Simulation summary

DFT (r2SCAN) gives RhTiZn4 in F-43m a magnetic moment on the titanium atom of 0.88 μ_B and a magnetic moment on the rhodium atom of -0.05 μ_B.